Simulation summary

r2SCAN+U predicts that Fe1 Li1 O6 Pu1 (P4₂nm) has an other spins edge below the valence band top of 0.16 eV and an other spins edge above the conduction band bottom of 0.76 eV.
r2SCAN+U gives Br6 Cs1 Np1 Rb2 (P2₁/c) an other spins edge below the valence band top of 1.56 eV and an other spins edge above the conduction band bottom of 0.67 eV.
r2SCAN+U predicts that Cr1 Ga1 O6 Ti1 (P4₂nm) has an other spins edge below the valence band top of 0.29 eV and an other spins edge above the conduction band bottom of 1.33 eV.
r2SCAN+U predicts that CsCdNpI6 (C2) has an other spins edge below the valence band top of 0.69 eV and an other spins edge above the conduction band bottom of 0.14 eV.